| Compound | Space group | System | Method | Minimum Ta–Ta distance at maximum stress among atoms that are neighbors in the unstrained crystal [angstrom] | max. Ta-Ta interatomic distance at max. stress (zero-strain neighbor list) [angstrom] |
|---|---|---|---|---|---|
| elemental tantalum (Ta) | Im-3m | under uniaxial compression along [110], all other stress components relaxed | r²SCAN | 2.73 | 3.56 |